Computed values

Within ωB97M-V//r2SCAN+rVV10, the reaction O-H* + acetone → O-(acetone·H)* on methyl-terminated amorphous SiO$_{2}$ with residual OH (2.8 Si-CH$_{3}$ and 1.4 OH per nm²), a model of SiOCH (surface cell area 1.45 nm²) (remark: r2SCAN+rVV10 missed its lab check on barriers; one patch of a glass that a learned potential made; the slab may have a lower form) is found to have an activation energy from the adsorbed state of 1.96 eV and a transition-state energy relative to the separated reactants of 1.12 eV. Within r2SCAN on r2SCAN+rVV10 geometries, a surface Zn atom (bonded to 3 O, and to N of the adsorbate; 1.7 Å below the adsorbate-free surface's top heavy atom) beside intact adsorbed aniline on bare amorphous InGaZnO4 (coverage 0.86 per nm²) (remark: one small patch, and a learned potential made the glass) is found to have a Bader atomic charge q(Zn) in the electronic ground state of 1.27 e and a Bader charge on Zn in the core-hole state, including the charge of the hole of 1.86 e.